DFT results

When MnHf<sub>2</sub>Si<sub>2</sub> in P4/mbm is calculated with r²SCAN with spin–orbit coupling, the m<sub>L</sub>(Hf) with spins along the c direction is -0.055 μB, the m<sub>L</sub>(Mn) with spins along the c direction is 0.026 μB, the m<sub>L</sub>(Si) with spins along the c direction is -0.003 μB, the orbital contribution to the Hf magnetic moment with spins oriented along the a axis is -0.022 μB, the orbital contribution to the Mn magnetic moment with spins oriented along the a axis is 0.033 μB and the orbital contribution to the Si magnetic moment with spins oriented along the a axis is -0.001 μB.
We ran r²SCAN with spin–orbit coupling on Al1 C1 Fe2 Mn1 in C2/m, #12 and found that its orbital moment per Mn atom for M ∥ [1 0 −0.31] is 0.018 μB, its orbital moment per Fe atom for M ∥ [1 0 −0.31] is 0.051 μB, its orbital moment per Al atom for M ∥ [1 0 −0.31] is -0.003 μB, its orbital moment μ<sub>L</sub> of Mn for b-axis magnetisation is 0.014 μB, its orbital moment μ<sub>L</sub> of Fe for b-axis magnetisation is 0.042 μB and its orbital moment μ<sub>L</sub> of Al for b-axis magnetisation is 0.001 μB.
We ran r²SCAN with spin–orbit coupling on Pt<sub>6</sub>IrNi<sub>5</sub> in Immm and found that its m<sub>L</sub>(Ir) with spins along the c direction is 0.093 μB and its orbital moment μ<sub>L</sub> of Ir for b-axis magnetisation is 0.124 μB.
When Pt<sub>9</sub>Ni<sub>2</sub>Cr in P4/mmm is calculated with r²SCAN with spin–orbit coupling, the m<sub>L</sub>(Ni) with spins along the c direction is 0.017 μB, the Cr orbital moment for magnetization along [110] is 0.108 μB and the Ni orbital moment for magnetization along [110] is 0.014 μB.